Calculated properties

O2 P1 in C2, no. 5 by r²SCAN+D3(BJ) → density ρ 2.203 g cm⁻³, average nearest-neighbour interatomic distance 1.573 angstrom, a-axis length 10.62 angstrom, unit cell dimension b 4.211 angstrom, length of lattice vector c 9.587 angstrom, lattice angle β of the conventional cell 117.6 degrees; vs experiment: O2 P1 (phase not stated): density = 2.54 g/cm³ (294 K, orthorhombic)
Ag2 Cu2 Se4 Ti1 in I4̄2m, no. 121 by MS-PBEl → theoretical E_gap 1.3 eV
silicon(IV) iodide in I4̄2m, no. 121 by HSE06+D3 → theoretical E_gap 3.6 eV
Au1 Pt1 in P3̄m1, no. 164 by r2SCAN → near-Fermi-level density of states (DOS, window half-width ≈ 0.2 eV) 0.833 states/eV per atom, mean carrier speed at the Fermi energy 4.942 10⁵ m/s, Drude plasma energy ħω_p averaged over directions 6.704 eV, unscreened plasma energy in the basal plane 6.996 eV, unscreened plasma frequency along c 6.079 eV, mean ρ_0 × λ over crystal directions 7.777 10⁻¹⁶ Ω m²
Nb1 Pt3 in P4/mmm, no. 123 by PBEsol → near-Fermi-level density of states (DOS, window half-width ≈ 0.2 eV) 0.757 states/eV per atom, mean carrier speed at the Fermi energy 5.813 10⁵ m/s, G_H 103.1 GPa, isotropic Young's modulus in the Voigt–Reuss–Hill (VRH) scheme 273.7 GPa, elastic tensor component C11 452.9 GPa, elastic tensor component C12 128.2 GPa
Co1 W1 in Pmma, no. 51, +1.5% biaxial strain in the (001) plane by LDA (remark: without LO-TO splitting) → highest optical phonon frequency at Γ 271 cm⁻¹
V3Cu2 in I4/mmm by WC → near-Fermi-level density of states (DOS, window half-width ≈ 0.2 eV) 0.756 states/eV per atom
Mo4 Nb3 Ru1 in P4/mmm, no. 123 by r²SCAN+SOC → cell volume per atom 16 Å³/atom